Simulation summary

amorphous Ga-Zn-O with Ga:Zn = 1:2, Zn atom (bonded to 3 O and 1 H; to 3 O without the defect; 1.79 Å from the defect) at interstitial H (charge -1; as H on metal; nearest metals Zn at 1.7 Å, Zn at 1.8 Å, Zn at 1.9 Å, Zn at 2.6 Å and Zn at 3.3 Å) by HSE06 on r2SCAN geometries (remark: such values missed their lab check; a learned potential made the glass; usually not the lowest form at this charge) => ⁶⁷Zn quadrupolar coupling constant C_Q 22.3 MHz